Computed values

## CaAl2Si2-type BaMg2As2 (P-3m1, no. 164)
DFT (r2SCAN) results
crystal density: 4.14 g/cc
energy above the lowest-energy combination of other phases: -122 meV/atom
atomisation energy per atom: 3.39 eV per atom

## K2MgTe2 (Ibam, no. 72)
DFT (r2SCAN) results
crystal density: 3.14 g/cc
energy above the lowest-energy combination of other phases: -24 meV/atom
atomisation energy per atom: 2.84 eV per atom

## BaMg6Ge2 (P4/mmm, no. 123)
DFT (r2SCAN) results
crystal density: 3.30 g/cc
energy above the lowest-energy combination of other phases: 42 meV/atom
atomisation energy per atom: 2.52 eV per atom
density of states at the Fermi level: 0.25 per eV per atom

## ErYAl (Pnma, no. 62)
DFT (r2SCAN) results
crystal density: 6.03 g/cc
energy above the lowest-energy combination of other phases: 0 meV/atom
density of states at the Fermi level: 0.76 per eV per atom

## Lu2MoO6 (C2/c, no. 15)
DFT (r2SCAN) results
crystal density: 8.21 g/cc
energy above the lowest-energy combination of other phases: -31 meV/atom
atomisation energy per atom: 6.65 eV per atom

## Zr10Ga3Sb3 (P-62m, no. 189)
r²SCAN+rVV10 results
crystal density: 7.28 g/cc
energy above the lowest-energy combination of other phases: 21 meV/atom
atomisation energy per atom: 5.58 eV per atom
density of states at the Fermi level: 0.46 per eV per atom

## tongbaite (trichromium dicarbide), without spin polarization
DFT (r2SCAN) results
crystal density: 6.93 g/cc
atomisation energy per atom: 5.10 eV per atom
density of states at the Fermi level: 0.654 per eV per atom
measured: Cr3C2 (orthorhombic, Pnma): density = 6.68 g/cm³ (theoretical density), cohesive energy = 5.67 eV per atom (atomization energy from thermochemical data at 298 K)

## Ag3InBi2 (Cmcm, no. 63)
r²SCAN+rVV10 results
crystal density: 9.76 g/cc
energy above the lowest-energy combination of other phases: 116 meV/atom
atomisation energy per atom: 2.80 eV per atom
density of states at the Fermi level: 0.35 per eV per atom